Within rev-vdW-DF2, an In atom occupying a Sn lattice site (In_Sn) (site 2 of 2) in Ge₃Si₂Sn (P1) (1 in 4) (remark: doubtful: it includes the strain energy of another functional's geometry) is found to have a substitutional energy of 0.3 eV.

The (010) surface of Nb2As3P (Cm) (5.0 Å film) was studied in DFT-r2SCAN, where its E_surf equals 1.7 J m⁻².

Within DFT-PBEsol, Al4GeO8 (C2/m) is found to have a volume per atom of 10 Å³ per atom.

A two-dimensional structure of I₆Na₂Re (R3̄) (1 layer) was studied in PBE0@PBE, where its ionization energy equals 7.3 eV.

GeHf₂O₈Sn (Immm) was studied in DFT-r2SCAN (remark: doubtful: it includes the strain energy of another functional's geometry), where its formation energy referenced to the Cmmm phases of HfGeO₄ and HfSnO₄ equals 5.123 meV atom⁻¹.

Within DFT (LDA), the (100) surface of HfO2 (Pca21) (7.9 Å film) is found to have an ionization energy of 7.2 eV.

Within DFT (LDA), Cd₄SSeTe₂ (Pmm2) is found to have a bulk modulus K of 53 GPa.

Li4I3Cl (Pm-3m) was studied in DFT-PBEsol, where its Debye characteristic temperature from elastic data equals 235.5 K.

Nb2Cd3Sb3P (R3m) was studied in DFT-r2SCAN, where its calculated density equals 6.301 g cm⁻³, its nearest-neighbor distance averaged over all atoms equals 2.559 angstrom, its lattice constant a equals 8.983 angstrom, its length of lattice vector c equals 10.40 angstrom, its average distance between P and its 5 nearest neighbours equals 2.500 angstrom and its average distance between Sb and its 5 nearest neighbours equals 2.808 angstrom.

A (0001) thin film of Ti (about 12 Å thick, with Nb for the outermost Ti) was studied in DFT-PBEsol, where its work function φ equals 3.4 eV.

Co₂GeSi (P2₁) was studied in DFT-PBEsol, where its volume per atom equals 11 Å³ per atom.

a (101̄0)-oriented NiAs-type PdSb surface (10.5 Å film) was studied in revPBE, where its N(E) within ~0.2 eV of EF equals 0.628 states/eV per atom.

Within DFT-PBEsol, the (11-20) surface of LiAlS2 (P3m1) (5.6 Å film) is found to have an electron affinity (EA) of 3.5 eV.

Within DFT-r2SCAN, an I atom occupying a Te lattice site (I_Te) in wurtzite MgTe (P6₃mc) (1 in 18) (remark: doubtful: it includes the strain energy of another functional's geometry) is found to have a substitutional energy of 1.9 eV.

Within DFT-PBE, a neutral Rb vacancy defect (Vac_Rb) (4-fold site) in Rb₄STe (R3̄m) (24-atom cell, from the pure elements) is found to have a ΔEf of 2.5 eV.

Yb4SeS3 (Pm-3m) was studied in DFT-r2SCAN, where its polycrystalline shear wave velocity equals 2.536 km s⁻¹ and its Debye characteristic temperature from elastic data equals 295.6 K.

Within SevenNet-l3i5 (machine-learned potential), Ge substituting for C in Sr2Sc2CAs2 (P-6m2) (1 in 4) is found to have a substitutional energy of -0.6 eV.

Within DFT (LDA), a (112̄0)-oriented CrNaSe₂ surface (R3̄m) (7.3 Å film) is found to have a net magnetic moment μ of 0.8 μB/atom.

Co₃Cu (P6̄m2) was studied in vdW-DF-cx, where its ΔHf equals 0.1 eV per atom.

CdCl₈Li₄Zn (F4̄3m) was studied in PBE+D3 (remark: doubtful), where its harmonic mean of the directional hole effective masses equals 1.128 mₑ.

Within HSE06@PBE, BGaN₂ (P3m1) is found to have a computed electronic band gap of 4.8 eV.

a (100)-oriented Hf₄N₃ surface (I4/mmm) (6.7 Å film) was studied in MACE-MPA-0 (machine-learned potential), where its E_surf equals 1.6 J m⁻².

In2Al5AsSb4P2 (Cm) was studied in DFT-PBEsol, where its harmonic mean of the directional hole effective masses equals 0.270 mₑ and its formation energy referenced to the P1 phases of In₂Al₅AsSb₆ and In₂Al₅AsP₆ equals 35.16 meV atom⁻¹.

Within DFT-r2SCAN, a neutral Si vacancy (next to 2 Mo, 5 Si, 2 V and 1 W) in VWMo2Si8 (I-4m2) (24-atom cell, from the pure elements) (remark: doubtful: it includes the strain energy of another functional's geometry) is found to have a ΔEf of 3.0 eV.

Within BLYP, Zn4S3O (P-43m) is found to have a formation energy referenced to the F4̄3m phases of ZnO and ZnS of 79.44 meV atom⁻¹, a VRH Poisson's ratio of 0.299, a longitudinal wave velocity of the polycrystalline aggregate of 5.496 km s⁻¹, a polycrystalline shear wave velocity of 2.945 km s⁻¹ and a Debye characteristic temperature from elastic data of 366.4 K.

beta-BMn was studied in DFT-r2SCAN, where its N(E) within ~0.2 eV of EF equals 0.209 states/eV per atom, its spin polarisation in the vicinity of the Fermi level equals -10.32 % and its maximum local spin moment equals 2.214 Bohr magnetons.

Within DFT-PBE, a neutral Si-on-Sn antisite defect (Si_Sn) (6-fold site) in Ge₂N₈SiSn₃ (C2/m) (28-atom cell) is found to have a computed maximum bandgap in the neighbourhood of the Fermi energy of 1.143 eV and a computed HOMO-LUMO gap of 1.143 eV.

Within DFT (LDA), MgO₆Zn₅ (R3) is found to have a lattice constant a of 5.547 angstrom and a length of lattice vector c of 15.45 angstrom.

a (110)-oriented zinc-blende AlN surface (6.2 Å film) was studied in SCAN (remark: doubtful: it includes the strain energy of another functional's geometry), where its E_surf equals 2.5 J m⁻².

Sc2Al (P63/mmc) was studied in DFT (LDA), where its N(E) within ~0.2 eV of EF equals 1.365 states/eV per atom.

AlN₂Sc (P4/mmm) was studied in DFT (LDA), where its Debye characteristic temperature from elastic data equals 1018 K.

A neutral Ti vacancy in HfZr3Ti2N6 (P-3m1) (48-atom cell, from the pure elements) was studied in DFT-PBEsol, where its ΔEf equals 3.9 eV.